{"formula": "rhombohedral HfPd4Al3(11-20) surface", "sg": "#166", "case": "film thickness 4.4 Å", "xc": "PET-OMAD-S (machine-learned potential)", "surface energy σ [J m-2]": 1.4}
{"formula": "orthorhombic LaZr2Sn(001) surface", "sg": "#63", "case": "film thickness 8.8 Å", "xc": "HSE06", "remark": "doubtful: it includes the strain energy of another functional's geometry", "surface energy σ [J m-2]": 1.4}
{"formula": "monoclinic Ga3NPSb(010) surface", "sg": "#8", "case": "film thickness 5.6 Å", "xc": "r2SCAN", "surface energy σ [J m-2]": 0.6}
{"formula": "Ga3Al2PAs4", "sg": "Cm", "case": "(010) surface, 8.0 Å film", "xc": "PBEsol", "surface energy σ [J m-2]": 0.8}